DFT results

NiAs-type TiSb (P6₃/mmc), uniaxially strained by +3% along [0001]; GGA-PBEsol; average Poisson strain: -1.349 %